Computed values

[rSCAN] Ta2Nb2AsN3 (Pmm2, No. 25), +1.6% biaxial strain in the (001) plane, other dimensions held: computed smallest direct gap = 0.408 eV
[evGW@r²SCAN] Sc2SiO5 (I41/amd): computed smallest direct gap = 6.624 eV
[HSE06] 4H-SiC (P63mc), -1.5% biaxial strain in the (10-10) plane: computed smallest direct gap = 4.367 eV [experiment: unstrained SiC (3C, F-43m): smallest direct gap = 5.8 eV (X5v-X1c critical point transition, assigned with band calculation, reflectivity)]
[AK13] Tl2SCl6 (Fm-3m, No. 225), on the lattice of Cs2SCl6: computed smallest direct gap = 2.838 eV